First-principles data

1. WMo2VTe8 [Pmm2, No. 25], neutral vanadium-on-Te antisite (site 2 of 4), 24-atom simulation cell: r2SCAN+rVV10 density of states within about 0.4 eV of the Fermi level 0.320 states/eV per atom, spin polarisation near the Fermi level -11.16 %, net spin moment of the cell 2.542 μB, largest spin moment on one atom 1.734 μB
2. LaSc2Ga2 [I4/mmm, No. 139], neutral Ga-on-La antisite (Ga_{La}), 25-atom simulation cell: PBEsol density of states within about 0.4 eV of the Fermi level 1.094 states/eV per atom
3. HfAsP [P4/nmm, No. 129], vanadium replacing Hf, substituted fraction x = 1/8: SCAN+rVV10 density of states within about 0.4 eV of the Fermi level 0.306 states/eV per atom
4. Y8GaTe4S3 [R-3m, No. 166]: r2SCAN density of states within about 0.4 eV of the Fermi level 0.361 states/eV per atom
5. Pd2Ni12Ge7 [P-6], neutral Ge vacancy (site 3 of 3), 42-atom cell: r2SCAN density of states within about 0.4 eV of the Fermi level 0.557 states/eV per atom
6. SrPt4Ge12 [Im-3, No. 204]: PBEsol density of states within about 0.4 eV of the Fermi level 0.479 states/eV per atom
7. MgTaRh2 [P4/mmm]: HSE06 density of states within about 0.4 eV of the Fermi level 0.503 states/eV per atom
8. Co2Pt3Ni4 [C2/m, No. 12], Ag replacing Pt (Ag_{Pt}) (next to 3 Co, 7 Ni and 2 Pt), substituted fraction x = 1/12: rMS-RPBEl density of states within about 0.4 eV of the Fermi level 0.923 states/eV per atom, spin polarisation near the Fermi level -58.12 %, net spin moment of the cell 31.53 μB, largest spin moment on one atom 2.034 μB
9. BaSr5In2Ga2Sn4 [C2]: r2SCAN density of states within about 0.4 eV of the Fermi level 0.296 states/eV per atom, energy of mixing from Ba3InGaSn2 and Sr3InGaSn2 in the Imm2 structure 8.535 meV/atom
10. Zr2PdSi2 [P4/mbm], neutral Pd-on-Zr antisite, 40-atom cell: HISS (remark: doubtful: the average over energy may be far from the value at the Fermi level itself, and can even change the other way) density of states within about 0.4 eV of the Fermi level 0.286 states/eV per atom
11. PdNiIn4 [Fmmm, No. 69], neutral Ni self-interstitial (Ni_{i}), 24-atom simulation cell: r2SCAN density of states within about 0.4 eV of the Fermi level 0.416 states/eV per atom
12. Ru2Rh3CoAl6 [I4/mmm, No. 139]: HSE12s (remark: doubtful) density of states within about 0.4 eV of the Fermi level 0.187 states/eV per atom
13. TiPtCu4 [F-43m], Pd substituting for Pt, 25% Pd: r2SCAN+SOC density of states within about 0.4 eV of the Fermi level 0.479 states/eV per atom
14. ScGe2 [Cmcm, No. 63]: PBEsol (remark: doubtful) density of states within about 0.4 eV of the Fermi level 0.409 states/eV per atom
15. Mg2FeGa3 [P6_3/mmc, No. 194]: r2SCAN density of states within about 0.4 eV of the Fermi level 0.353 states/eV per atom, spin polarisation near the Fermi level -30.38 %, largest spin moment on one atom 2.275 μB
16. IrRh3 [Pmmm], neutral Rh-on-Ir antisite, 32-atom cell: r2SCAN+D3(BJ)-ATM density of states within about 0.4 eV of the Fermi level 1.196 states/eV per atom
17. TiAgAl2 [I-4m2, No. 119], neutral Ti-site vacancy (V_{Ti}), 36-atom simulation cell: r2SCAN density of states within about 0.4 eV of the Fermi level 0.733 states/eV per atom
18. Ti4Ru5Si [P4/mmm], neutral Ti-on-Ru antisite (site 1 of 3), 40-atom cell: rVV10 density of states within about 0.4 eV of the Fermi level 0.408 states/eV per atom
19. Ti3Ta2NbRu6 [P4mm], neutral Ru-on-Ti antisite (site 3 of 3), 24-atom cell: WC density of states within about 0.4 eV of the Fermi level 0.895 states/eV per atom
20. Ta2TiSi3C6 [P3m1, No. 156], N replacing C (N_{C}) (site 5 of 6), substituted fraction x = 1/18: PBEsol density of states within about 0.4 eV of the Fermi level 0.317 states/eV per atom
21. Ba4CaInAl5 [P-6m2], Hg substituting for Al (4-fold site), 1 in 20: r2SCAN density of states within about 0.4 eV of the Fermi level 0.565 states/eV per atom
22. CaY8 [I4/mmm], neutral C interstitial, 27-atom cell: r2SCAN+D3(BJ) density of states within about 0.4 eV of the Fermi level 1.538 states/eV per atom
23. NbMo2Pt [P42/mmc]: PBEsol density of states within about 0.4 eV of the Fermi level 1.107 states/eV per atom
24. LaYZnAl [F-43m, No. 216]: r2SCAN density of states within about 0.4 eV of the Fermi level 0.684 states/eV per atom
25. Pd3Ag2Al [C2/m, No. 12], Tl replacing Al (Tl_{Al}), substituted fraction x = 1/6: r2SCAN+rVV10 density of states within about 0.4 eV of the Fermi level 0.255 states/eV per atom
26. W3VS7Te [P1, No. 1]: r2SCAN+D3(BJ) (remark: doubtful) density of states within about 0.4 eV of the Fermi level 0.303 states/eV per atom
27. Sc2TeS [P6_3/mmc, No. 194], neutral S-site vacancy (V_{S}), 32-atom simulation cell: r2SCAN+rVV10 density of states within about 0.4 eV of the Fermi level 0.500 states/eV per atom
28. YAuBi2 [C2/m, No. 12], Pt replacing Au (Pt_{Au}), substituted fraction x = 1/8: BEEF-vdW density of states within about 0.4 eV of the Fermi level 0.507 states/eV per atom
29. Nb6FeRh [Pm-3, No. 200], neutral Nb-on-Rh antisite (Nb_{Rh}), 32-atom simulation cell: HSE06 density of states within about 0.4 eV of the Fermi level 0.573 states/eV per atom
30. tetragonal MnV2O4 [I4_1/amd, No. 141], Co replacing vanadium (Co_{V}), substituted fraction x = 1/8: HSE06 (remark: not the ground state) density of states within about 0.4 eV of the Fermi level 0.017 states/eV per atom, net spin moment of the cell 36 μB, largest spin moment on one atom 4.234 μB
31. SrAuAs [P-6m2], neutral As-on-Au antisite, 24-atom cell: vdW-DF2 density of states within about 0.4 eV of the Fermi level 0.196 states/eV per atom
32. Ta5VSn2 [P-4m2, No. 115], In replacing Sn (In_{Sn}), substituted fraction x = 1/8: PBEsol density of states within about 0.4 eV of the Fermi level 1.115 states/eV per atom